Computed values

crystal	space group	case	method	remark	result
thermal ALD of Co on Co(0001) from Co(tmeda)Cl2, then SiH4	-	doses: 10 Pa for 2 s then 100 Pa for 10 s, with 5 s purges, tmeda: tetramethylethylenediamine	a mean-field microkinetic model on RPBE//rev-vdW-DF2 (worse than guessing on published processes)	this model missed its lab check; the model has no sink for the precursor's carbon, so any that stays limits growth; some by-products' volatility is assumed; saturation is unsure, as dense layers rebuild the surface; no growth of Co, with solid Si favoured; that may be false, as this functional puts deposition too far uphill	net growth per cycle of cobalt at a deposition temperature of 100 °C 0.00 atoms/nm²; net growth per cycle of cobalt at a deposition temperature of 200 °C 0.00 atoms/nm²
wurtzite AlN	P63mc	Ga on Al's site next to a vacancy of N, charge -2, spin 1/2, about Cs symmetry	HSE06	-	total spin-up minus spin-down population of the Al atoms 0.66 electrons; total spin-up minus spin-down population of the Ga atoms 0.05 electrons; total spin-up minus spin-down population of the N atoms 0.28 electrons